Computed values

compound	space group	case	functional	surface energy [J/m²]
Cu2Al2Se3S	#5	(001)-oriented surface	r2SCAN+rVV10	0.66